Bi₄O₄Cl₃Br in Amm2, #38, neutral Br interstitial (Brᵢ), 24-atom cell / PBE / largest shift of a host atom: 2.564 Å